1. TiZr2HfSe8 [No. 10], two-dimensional structure, 2 monolayers: r2SCAN+D3(BJ) mean distance to the nearest neighbour 2.627 Å, height between the outermost atoms 9.347 Å, mean spacing of the layers 6.165 Å
2. VSnSe4 [C2/m], sheet, 1 layer: PBE+D3(BJ) mean distance to the nearest neighbour 2.550 Å, height between the outermost atoms 3.167 Å, lattice constant a 3.503 Å, lattice constant b 6.579 Å
3. NbHfSe4 [No. 10], two-dimensional structure, 2 monolayers: PBE+D3(BJ) mean distance to the nearest neighbour 2.618 Å, height between the outermost atoms 9.384 Å, mean spacing of the layers 6.080 Å
4. B1 ScSb(001) surface, slab thickness = 5.9 Å: PBE mean distance to the nearest neighbour 2.915 Å, distance between the film's outermost nuclei 3.319 Å, shortest distance between two atoms 2.915 Å
5. MoW(100) surface [No. 65], slab thickness = 6.4 Å: PBE mean distance to the nearest neighbour 2.608 Å, distance between the film's outermost nuclei 4.442 Å, shortest distance between two atoms 2.602 Å
6. TiHf2CN2(010) surface [No. 44], slab thickness = 4.5 Å: PBE mean distance to the nearest neighbour 2.162 Å, distance between the film's outermost nuclei 2.388 Å, shortest distance between two atoms 2.133 Å
7. Ge4S2SeTe [No. 8], two-dimensional structure, 2 monolayers: rev-vdW-DF2 mean distance to the nearest neighbour 2.515 Å, height between the outermost atoms 19.22 Å, mean spacing of the layers 10.94 Å
8. ZnCdMg2O4(110) surface [No. 99], slab thickness = 11.0 Å: PBEsol mean distance to the nearest neighbour 2.096 Å, distance between the film's outermost nuclei 9.319 Å, shortest distance between two atoms 2.005 Å
9. WMoS2Se2 [Cm], sheet, 1 layer: PBE+D3(BJ) mean distance to the nearest neighbour 2.447 Å, height between the outermost atoms 3.396 Å, lattice constant a 3.216 Å, lattice constant b 5.569 Å
10. SrBaF4(100) surface [No. 129], slab thickness = 6.3 Å: r2SCAN mean distance to the nearest neighbour 2.520 Å, distance between the film's outermost nuclei 4.284 Å, shortest distance between two atoms 2.411 Å
11. MoGe [P213], (001) surface, 10.0 Å film: PBE mean distance to the nearest neighbour 2.535 Å, distance between the film's outermost nuclei 8.716 Å, shortest distance between two atoms 2.502 Å
12. Cu3Au-type PtNi3(111) surface, slab thickness = 6.2 Å: PBEsol mean distance to the nearest neighbour 2.502 Å, distance between the film's outermost nuclei 4.151 Å, shortest distance between two atoms 2.487 Å
13. MoGe2 [Pnma], (010) surface, 7.0 Å film: PBE mean distance to the nearest neighbour 2.575 Å, distance between the film's outermost nuclei 5.390 Å, shortest distance between two atoms 2.536 Å
14. D022 Ni3V(100) surface, slab thickness = 3.5 Å: PBEsol mean distance to the nearest neighbour 2.337 Å, distance between the film's outermost nuclei 1.793 Å, shortest distance between two atoms 2.310 Å
15. TiNi(010) surface [No. 11], slab thickness = 9.9 Å: PBEsol mean distance to the nearest neighbour 2.444 Å, distance between the film's outermost nuclei 7.810 Å, shortest distance between two atoms 2.427 Å
16. HfSn2 [P6222], (0001) surface, 5.1 Å film: PBEsol mean distance to the nearest neighbour 2.872 Å, distance between the film's outermost nuclei 2.777 Å, shortest distance between two atoms 2.872 Å